rhombohedral SnMgF6 in R-3, rhombohedral / evGW0@r2SCAN / calculated energy band gap 10.61 eV